{"compound": "the second intermediate in the aqueous cleavage of the Al-O bond of Al(OH)2(H2O)-OAl(OH)2(H2O) (a cluster model of Al2O3) by HO2⁻ (keeping its O-O bond)", "system": "3 further explicit waters, etchant at 1 mol/L, a path on which the metal first binds the new group; at this point: with the bond whole and a new group other than water on the metal", "method": "ωB97M-V/SMD//B3LYP-D4", "Wiberg bond index of the Al–O bond to the leaving group": 0.59, "intrinsic atomic orbital (IAO) charge on the Al center [e]": 1.49, "IAO charge on the leaving O [e]": -1.11}
{"compound": "SiH3/RuSi(110) (CsCl-type, Ru/Si-terminated)", "method": "rev-vdW-DF2", "shortest Si-Ru distance (adsorbate Si, surface Ru) [Å]": 2.41, "shortest H-Ru distance (adsorbate H, surface Ru) [Å]": 1.74, "maximum Si-H bond length within the adsorbate [Å]": 1.72}
{"compound": "the gas-phase dissociative electron attachment e⁻ + ZrFCl2 → ZrCl2⁻ + F", "method": "PBE0-D3(BJ)//ωB97X-D3(BJ)", "remark": "not checked against measurements", "thermodynamic threshold energy at 0 K [eV]": 5.41}
{"compound": "otherwise H-covered Si(001)-2×1", "system": "band of the twist of SiH2 bonded to two Si (mixed with the rock of SiH3 bonded to Si; wag of SiH2 bonded to two Si; one mode per cell) at the reacting site after the step Si2H6(g) → Si2H5* + H* (at the two atoms of one dimer (bare Si and bare Si)), 2.4 nm² cell", "method": "r2SCAN+rVV10", "remark": "the product may have lower forms", "harmonic wavenumber [cm⁻¹]": 670, "harmonic wavenumber with deuterium substituted for hydrogen [cm⁻¹]": 496}
{"compound": "free-standing HfO2 slab (parent phase: tetragonal P42/nmc, orientation: (110), cation layers: 2)", "system": "indexed on a 3.6 × 3.6 × 5.2 Å cell, in-plane lattice relaxed, with areas as cut, bare, held to its symmetry", "method": "PBEsol in Quantum ESPRESSO on r2SCAN+rVV10 geometries", "remark": "not checked against measurements; the film left that phase as it relaxed, and what it became depends on the search", "surface excess energy per unit area relative to the parent crystal, averaged over both sides [J/m²]": 2.246}
{"compound": "gas-phase reaction Al(CH3CH(CH2)CH3)F2 → Al(CH3CHCH2)F2 + CH3", "method": "rev-vdW-DF2//PBE0-D3(BJ)", "remark": "not checked against measurements", "molar enthalpy of reaction at 298 K [kJ/mol]": 321.0}
{"compound": "shorted FeCAP made of (001)-oriented Pca21 ZrO2 and (100)-oriented, oxygen-terminated RuO2 electrodes", "system": "8 cation planes thick, rutile RuO2 strained to fit the film, abrupt single-domain model, polarization counted from cubic fluorite, polarity named as it started", "method": "r2SCAN+rVV10", "remark": "the same calculation in HSE06 missed its lab check; the film's middle turned into the tetragonal phase; an electrode reconstructed; sensitive to spin", "electron injection barrier at the electrode from which the polarization points away [eV]": 2.75, "electron SBH at the interface on the head side of the polarization vector [eV]": 2.81, "hole SBH at the interface on the tail side of the polarization vector [eV]": 1.88, "depth of the valence-band maximum below the electrode Fermi level (P toward the interface) [eV]": 1.82}
{"compound": "polar orthorhombic (Pca21) HfO2 with Sc on 6.25% of the cation sites and compensating vacancies on 1.56% of the O sites", "system": "stress-free, one quasi-random Hf30Sc2O63 cell", "method": "r2SCAN+rVV10", "remark": "not checked against measurements", "a-axis length [Å]": 5.224, "lattice parameter b [Å]": 5.019, "unit-cell parameter c [Å]": 5.055}
{"compound": "aqueous In(OH)F(H2O)-OIn(OH)2(H2O) + H2O2 reaction (In–O cleaved, etchant O–O bond preserved, In2O3 cluster model)", "system": "3 further explicit waters, etchant at 1 mol/L, a path on which the metal first binds the new group", "method": "r2SCAN-D4/SMD//B3LYP-D4", "remark": "this method missed its lab check; the metal has fewer neighbors than in many solids, so may react far more easily than its film; the metal may hold too few waters; ωB97M-V's barriers on metals are below measured ones; forms with a further bridge, which can be much lower, were left out", "overall free-energy barrier ΔG‡ (25 °C, largest climb from the reactants or any earlier minimum) [kJ/mol]": 45.7, "log10(k_Eyring/s⁻¹) per bond at 25 °C with 1 mol/L etchant": 4.8}
{"compound": "amorphous In-Ga oxide (In:Ga = 2:1)", "system": "Ga atom (bonded to 4 O; 3.95 Å from the defect) at an O vacancy (charge 0; the missing O was bonded to 3 In and 1 Ga; nearest metals In at 1.7 Å, In at 2.0 Å, Ga at 2.2 Å, In at 2.7 Å and Ga at 3.3 Å)", "method": "r²SCAN", "remark": "such values missed their lab check; a learned potential made the glass; includes a lasting rearrangement of the glass", "⁷¹Ga QCC (C_Q) [MHz]": -14.1, "ηQ": 0.80}
{"compound": "cubic CoSi2", "space_group": "Fm-3m, no. 225", "system": "self-supporting film (orientation (111), thickness 0.61 nm), 6 atomic layers, both faces Si-terminated and cut 0.77 Å above the next Co layer, with 8.2 Cl atoms/nm² adsorbed in an ordered layer on the top face", "method": "PBEsol on rescaled r2SCAN geometries", "DOS at EF per conductor atom [states/(eV atom)]": 0.233}
{"compound": "one ruthenium atom incorporated on the silicon sublattice in the outermost plane of the silicon-terminated (011) face of IrSi", "system": "axes b < a < c", "method": "rev-vdW-DF2", "remark": "this method missed its lab check on pure metals; reference state: a whole plane shifted sideways, so it may depend on the slab's size", "energy change on moving the impurity to this site from an equivalent site 4.5 Å below the surface [eV]": -0.16}
{"compound": "amorphous gallium-zinc oxide (1:1 Ga:Zn)", "system": "interstitial H (charge 0; as H on metal; nearest metals Zn at 1.8 Å, Zn at 1.9 Å, Zn at 2.2 Å, Zn at 2.6 Å and Zn at 2.8 Å)", "method": "LAK on r2SCAN geometries", "remark": "not checked against measurements; a learned potential made the glass; the structure isn't a minimum in HSE06; this form is never the stable one in HSE06", "overall ESR hyperfine broadening from In, Ga and H nuclei (standard deviation σ) [mT]": 12.6, "root-mean-square width of the entire electron spin resonance spectrum arising from indium, gallium and hydrogen hyperfine interactions (neglecting the nucleus that broadens it most) [mT]": 0.8, "spin PR (fraction of the ~160-atom supercell)": 0.056}
{"compound": "AlClI adsorbed on the Al/Ni-terminated NiAl(110) surface", "method": "rev-vdW-DF2", "remark": "some starts fell apart, so it may be short-lived", "Bader net charge Q_ads [e]": 0.32, "work-function difference between the surface with and without the adsorbate, one adsorbate per 0.94 nm² [eV]": 0.33, "upper end of the adsorbate's harmonic vibrational spectrum [cm⁻¹]": 494}
{"compound": "gaseous tris(N,N'-diisopropylformamidinato)yttrium (Y(iPr-fmd)3)", "system": "Y atom (bonded to 6 N and 3 C), isolated molecule", "method": "HSE06 ΔSCF on r2SCAN+rVV10 geometries", "remark": "its lab check passed, but lacked some of these elements; its calibration, in a metal, may not carry over; less sure for a transition metal in a compound", "binding energy Eb of the yttrium 3d5/2 level with respect to the vacuum level on a scale anchored to one measured peak [eV]": 162.32}
{"compound": "gaseous WO(NH2)", "system": "name: amidooxotungsten", "method": "B2GP-PLYP-D3(BJ)//ωB97X-D3(BJ)", "remark": "the doublet is spin-contaminated, so the true gap may differ much", "relative electronic energy of the doublet state (quartet = 0) [eV]": 0.28}
{"compound": "bare GaAs(110)", "system": "surface Ga atom (bonded to 3 As, and to N of the adsorbate; 0.2 Å below the adsorbate-free surface's top heavy atom) beside intact adsorbed SiMe3(NMe2), coverage 0.74 per nm²", "method": "HSE06 ΔSCF on r2SCAN+rVV10 geometries", "remark": "its lab check passed, but had no case like this; its calibration, in a metal, may not carry over", "Ga 2p3/2 XPS binding energy referred to the vacuum level of the surface before adsorption and calibrated to a single measured peak [eV]": 1121.97}
{"compound": "otherwise uncovered (10-10) GaN at a lateral lattice strain of −3.0%", "system": "reaction H* + H* → H2(g) (recombinative desorption) at two bonded surface atoms (Ga-H and N-H), 1.24 nm² cell", "method": "r2SCAN+rVV10", "remark": "this method missed its lab check on barriers", "energy barrier [eV]": 2.58, "ΔE‡_rev (adsorbed products) [eV]": 0.75}
{"compound": "amorphous InGaZnO4 of low density (5.24 g/cm³)", "system": "O vacancy (charge +1; the missing O was bonded to 2 In, 1 Ga and 1 Zn; nearest metals Ga at 1.8 Å, Zn at 2.3 Å, In at 2.4 Å, In at 3.1 Å and Ga at 3.7 Å)", "method": "LAK on r2SCAN geometries", "remark": "not checked against measurements; a learned potential made the glass; this form is never the stable one in HSE06", "overall ESR hyperfine broadening from In, Ga and H nuclei (standard deviation σ) [mT]": 84.5, "root-mean-square width of the entire electron spin resonance spectrum arising from indium, gallium and hydrogen hyperfine interactions (neglecting the nucleus that broadens it most) [mT]": 24.1, "spin PR (fraction of the ~170-atom supercell)": 0.038}
{"compound": "aqueous-phase scission of the silicon–oxygen bond in Si(OH)F2-OSiH3 (a molecular model for SiO2) by the H2F3⁻ ion", "system": "3 further explicit waters, etchant at 1 mol/L, associative path", "method": "ωB97M-V/SMD//B3LYP-D4", "remark": "this method missed its lab check; in ωB97M-V/SMD it lies below a neighboring minimum, so is no barrier from that side", "TS4 Gibbs energy ΔG referenced to the separate reactants at 25 °C (transfer of hydrogen) [kJ/mol]": -27.9}
{"compound": "the reaction SiBr2(CH3)2* → SiBr(CH3)2* + Br* on W(110)", "method": "optB88-vdW//rev-vdW-DF2", "remark": "the same calculation in rev-vdW-DF2 missed its lab check; the barrier may be too low, as DFT didn't follow the whole path", "activation energy from the adsorbed reactant [eV]": 0.32, "TS energy vs. gas-phase reactant [eV]": -0.63}
{"compound": "single Mn atom on free-standing ML 1T-PtSe2 with a top-bottom Se vacancy pair at the shortest possible separation", "method": "r2SCAN+rVV10", "remark": "not checked against measurements; leaving the opening costs more", "activation energy for penetration of the sheet from the site where it lands [eV]": 0.78}
{"compound": "aqueous-phase conversion of [Si(OH)3(H2O)2]⁺ to [Si(OH)4] with release of H2O and H⁺", "method": "ωB97M-V/C-PCM//B3LYP-D4 with no outer waters and a literature proton hydration energy", "remark": "the same calculation in ωB97M-V/SMD missed its lab check", "negative base-10 logarithm of the acid dissociation constant at 25 °C": -19.3}
{"compound": "12.3 F atoms per nm² between two hcp Ru(0001) crystals", "system": "listed from the bottom up, close-packed rows parallel", "method": "r²SCAN", "remark": "an idealized interface", "electrons lost per unit area by the F (Bader analysis, negative if gained) [e/nm²]": -8.2}